First-principles data

| Compound | System | Theory | Remark | Result |
|---|---|---|---|---|
| O3 adsorbed on Ir(111) precovered with 2.9 CH2CHCH2 per nm² | 1.03 nm² cell | rev-vdW-DF2 | an adsorbed state may be short-lived; it may split as it lands | shortest bond from adsorbate O to surface Ir 1.99 Å; longest O-O bond length within the adsorbate 1.48 Å |
| MeOH adsorbate on a clean IrO$_{2}$(110) surface | undissociated, 0.83 molecules/nm² | r2SCAN+rVV10 | the thin slab distorts | shortest bond from adsorbate O to surface Ir 2.08 Å; shortest hydrogen bond (O-H···O, from the adsorbate's H to the acceptor) 1.57 Å; largest change in O-H bond length on adsorption 0.075 Å; largest change in C-O bond length on adsorption 0.019 Å; largest change in C-H bond length on adsorption -0.007 Å |